First-principles data

Y₂TeS₂ in No. 71
functional: DFT-HSE06
calculated least direct gap: 2.89 eV
calculated band gap with spin-orbit coupling: 2.50 eV